Computed values

Crystal & Space group & Case & Functional & Remark & Result \\
\hline
tetragonal BiAuOTe & P4/nmm & - & DFT (r2SCAN) & has imaginary modes; may be too low, without LO-TO splitting & maximum phonon wavenumber 440 cm⁻¹ \\
CuRuF6 & P-1 & at 300 K & DFT (r2SCAN) & - & κL along a 5.9 W/m-K; κph ∥ b 4.4 W/m-K; lattice thermal conductivity along [001] 8.4 W/m-K \\